Calculated properties

adsorbate-free W$_2$N(001) (tetragonal, β-Mo$_2$N prototype), ordered monolayer of the amine C18H39N (R-NH2 → RNH2*, R = octadecyl), 5.46 molecules per nm², 1 per cell by optB88-vdW on rev-vdW-DF2 geometries (remark: this kind of calculation missed its lab check; such changes were mostly too negative; noisy by about 0.05 eV; its size may be too small, as electrons can leak through the layer) → change in work function on coating -2.54 eV
gas-phase reaction SnH$_3$(CH$_3$) + H$_2$ → SnH$_4$ + CH$_4$ by transition-state theory with Eckart tunneling on PW6B95-D3(BJ)//ωB97X-D3(BJ) (remark: the same calculation in ωB97M-V missed its lab check on rates) → log10 of the rate constant in cm³ molecule⁻¹ s⁻¹ (100 °C, high-pressure limit) -48.9, log10 of the rate constant in cm³ molecule⁻¹ s⁻¹ (200 °C, high-pressure limit) -42.3, log10 of the rate constant in cm³ molecule⁻¹ s⁻¹ (300 °C, high-pressure limit) -37.2, log10 of the rate constant in cm³ molecule⁻¹ s⁻¹ (400 °C, high-pressure limit) -33.4
amorphous Ta2O5, reaction Ta-O + HBr → Ta-Br + H-O of one molecule with one Ta-O bond, at one 2.01 Å bond picked for a low transition state, with the attacked Ta bonded to 5 O, and the leaving O to 3 Ta at angles of 100° and 141° to the bond by r²SCAN on r²SCAN+rVV10 geometries (remark: barely checked against measurements; a learned potential made the glass; probably about 0.2 eV too low, to judge by coupled cluster on molecules; the search is unsure in glasses with a metal; the attacked bond doesn't fully break) → transition-state energy (relative to the free gas and the empty glass) 1.06 eV, activation barrier (from the molecule's lowest state beside the bond) 0.30 eV
monoclinic ZrO$_2$ (P2$_1$/c), tungsten substituting for zirconium, charge -1, spin 3/2, about C1 symmetry by PBEsol on HSE06 geometries → net spin on all the O atoms 0.70 electrons, net spin on all the W atoms 1.99 electrons, net spin on all the Zr atoms 0.31 electrons